Calculated properties

[rev-vdW-DF2//r²SCAN+rVV10] otherwise H-saturated Ge(001)(2×1), reaction B2H6(g) → BH3* + BH3(g) (dissociative adsorption; one BH3 stays on the Ge atom) at the two atoms of one dimer (bare Ge and bare Si), surface cell area 2.56 nm² (remark: not checked against measurements): adsorption energy before reaction (negative if bound) = -0.26 eV, reaction energy (from the separated reactants to the separated products) = 0.45 eV
[r²SCAN] interstitial H in non-crystalline Ga-Zn oxide of metal ratio Ga:Zn = 2:1, charge state q = -1, hydroxyl with r(O–Ga) = 1.85, 1.90 Å and r(H···O) = 1.71 Å to the next O (remark: a learned potential made the glass; this method's wavenumbers just missed their lab check): harmonic O-H stretch wavenumber = 3097 cm-1, O-H bond length = 0.996 Å, Bader charge of H = 0.64 e
[ωB97M-V//ωB97X-D3(BJ)] electron ionization of gaseous SeO(OH) with neutral loss of SeO to leave OH⁺ and 2 free electrons (remark: not checked against measurements): thermochemical threshold energy at 0 K = 15.55 eV
[PBEsol (partly with r²SCAN force constants) + T-matrix and Boltzmann transport] zinc-blende BP [F-43m], As on B's site, neutral (remark: the same calculation in r2SCAN missed its lab check; rough, as its electronic state depends on the k-points): lattice thermal conductivity at 300 K (1e17 defects/cm³) = 489 W/(m K), lattice thermal conductivity at 300 K (1e18 defects/cm³) = 455 W/(m K), lattice thermal conductivity at 300 K (1e19 defects/cm³) = 330 W/(m K), lattice thermal conductivity at 300 K (1e20 defects/cm³) = 139 W/(m K)
[ωB97M(2)//PBE0-D3(BJ)] the gas-phase reaction HfF2(OH)2 → HfF(OH)2 + F (remark: not checked against measurements): bond dissociation enthalpy at 298 K = 659.5 kJ/mol
[RPBE//rev-vdW-DF2] Al(N(CH3)2)(acac) adsorbed on Al/Ir-terminated IrAl(110), acac: acetylacetonate (remark: the same calculation in rev-vdW-DF2 missed its lab check): formation energy (against Al(s), CH4(g), H2O(g), NH3(g) and H2(g)) = 5.41 eV
[r²SCAN+rVV10] substrate-free Hf0.5Zr0.5O2 film 5 cation layers thick, cut parallel to the (-111) plane of the monoclinic P21/c crystal, alternating planes of hafnium and zirconium, uptake of 4 HF per 44 Å² cell on each face (remark: not checked against measurements; sensitive to the arrangement of H): mean bond length of F bound to 1 cation (at the face with the lower vacuum level) = 2.02 Å, mean Bader charge of F bound to 1 cation (at the face with the lower vacuum level) = -0.75 e, mean bond length of F bound to 2 cations (at the face with the lower vacuum level) = 2.20 Å, mean Bader charge of F bound to 2 cations (at the face with the lower vacuum level) = -0.77 e, mean bond length of F bound to 3 cations (at the face with the lower vacuum level) = 2.24 Å, mean Bader charge of F bound to 3 cations (at the face with the lower vacuum level) = -0.79 e
[DD-r²SCAN] monoclinic hafnium oxide [P21/c, #14], point defect C_O, O site with 3 Hf ligands, mean bond length 2.08 Å, net spin moment 0 μB when the charge is +2 and 1 μB when it is +1, metastable geometry at charge +2 (remark: one charge is never the lowest (negative U); the spin is unsure; a lower electronic state was found; such barriers missed their lab check, and real ones can be far lower): Marcus capture barrier (electron capture at charge +2) = 0.95 eV
[detailed balance with unit sticking on rev-vdW-DF2] adsorbed Al(Me-amd)(CH3)2 on CoAl(110) with Al/Co termination, Me-amd: N,N'-dimethylacetamidinate (remark: this method missed its lab check on binding energies; a bond is so stretched that an adsorbate may be little more than its pieces): log10 of the desorption rate constant in s⁻¹ (200 °C) = -0.5, log10 of the desorption rate constant in s⁻¹ (300 °C) = 3.1, log10 of the desorption rate constant in s⁻¹ (400 °C) = 5.6
[r²SCAN+rVV10] yttrium and tungsten co-doped ZrO2, monoclinic P21/c polymorph, 12.5% and 6.25% of cation sites respectively, σ = 0, single SQS configuration, Zr26Y4W2O64: mean static permittivity (at fixed strain) = 20.7, lowest principal static permittivity (at fixed strain) = 16.5, middle principal static permittivity (at fixed strain) = 21.9, highest principal static permittivity (at fixed strain) = 23.7
[harmonic transition-state theory on optB88-vdW//rev-vdW-DF2] reaction ScCp2* + AlH(CH3)2Cl* → ScHCp2* + Al(CH3)2Cl* on Al/Sc-terminated Al3Sc(111) (remark: the same calculation in rev-vdW-DF2 missed its lab check on barriers; the saddle is only one stage's, and another may be higher; DFT didn't follow the whole path): log10 of the forward rate constant in s⁻¹ (200 °C, per site at unit coverages) = 3.5, log10 of the forward rate constant in s⁻¹ (300 °C, per site at unit coverages) = 4.9, log10 of the forward rate constant in s⁻¹ (400 °C, per site at unit coverages) = 5.9, log10 of the backward rate constant in s⁻¹ (300 °C, per site at unit coverages) = 3.5
[LAK on r²SCAN geometries] amorphous oxide of Ga and Zn in the atomic ratio 5:1, H that isn't a hydroxyl's at an O vacancy holding two H (charge +1; with a neutral H atom or a hole on O) (remark: not checked against measurements; a learned potential made the glass; such forms are almost never the stable ones): isotropic ¹H hyperfine coupling (mean over 4 sites) = 539 MHz, isotropic ¹H hyperfine coupling (lowest of 4 sites) = 4 MHz, isotropic ¹H hyperfine coupling (highest of 4 sites) = 1280 MHz, scatter (1σ) of the isotropic ¹H hyperfine coupling (over 4 sites) = 612 MHz